DFT results

MoO2Br2, sheet, +1% biaxial strain in its plane by DFT-PBEsol => ionization potential (IP) 7.0 eV
Bi2SeTe2, sheet, +1% uniaxial strain in its plane, at right angles to a shortest lattice vector by DFT-r2SCAN (remark: doubtful) => ionization potential (IP) 6.2 eV